Compound	Symmetry	Theory	Result
Mn$_{2}$MgAsO$_{4}$	No. 15	r2SCAN+U	absolute value of the nuclear quadrupole coupling constant of arsenic 251 MHz; highest nuclear quadrupole resonance frequency of arsenic 126 MHz
InMgSc	No. 189	r2SCAN	absolute value of the nuclear quadrupole coupling constant of magnesium 1.28 MHz; highest nuclear quadrupole resonance frequency of magnesium 0.363 MHz
C$_{5}$H$_{3}$BrN$_{2}$S	No. 14	r2SCAN+rVV10	absolute value of the nuclear quadrupole coupling constant of bromine 591 MHz; highest nuclear quadrupole resonance frequency of bromine 296 MHz
Al$_{4}$RhGe	No. 141	r2SCAN	absolute value of the nuclear quadrupole coupling constant of germanium 4.03 MHz; highest nuclear quadrupole resonance frequency of germanium 0.671 MHz
VCrAl	P3m1	r2SCAN	absolute value of the nuclear quadrupole coupling constant of chromium 2.13 MHz; highest nuclear quadrupole resonance frequency of chromium 1.06 MHz; aluminum electric field gradient (V$_{zz}$) 1.16 ×10²¹ V/m²; η$_{Q}$(Al) 0.00; absolute value of the nuclear quadrupole coupling constant of aluminum 4.11 MHz; highest nuclear quadrupole resonance frequency of aluminum 1.23 MHz
orthorhombic K2ZnSiSe4	Fddd	r2SCAN+rVV10	absolute value of the nuclear quadrupole coupling constant of zinc 2.85 MHz; highest nuclear quadrupole resonance frequency of zinc 0.823 MHz; silicon electric field gradient (V$_{zz}$) 0.24 ×10²¹ V/m²; η$_{Q}$(Si) 0.59; selenium electric field gradient (V$_{zz}$) 21.5 ×10²¹ V/m²; η$_{Q}$(Se) 0.98
Mo$_{4}$GdC$_{4}$	No. 87	r2SCAN	absolute value of the nuclear quadrupole coupling constant of molybdenum 3.50 MHz; highest nuclear quadrupole resonance frequency of molybdenum 0.982 MHz; carbon electric field gradient (V$_{zz}$) -1.10 ×10²¹ V/m²; η$_{Q}$(C) 0.73
Be$_{4}$BaLi$_{2}$O$_{6}$	No. 130	r2SCAN	absolute value of the nuclear quadrupole coupling constant of barium 13.2 MHz; highest nuclear quadrupole resonance frequency of barium 6.58 MHz; beryllium electric field gradient (V$_{zz}$) 0.22 ×10²¹ V/m²; η$_{Q}$(Be) 0.11; absolute value of the nuclear quadrupole coupling constant of beryllium 0.277 MHz; highest nuclear quadrupole resonance frequency of beryllium 0.139 MHz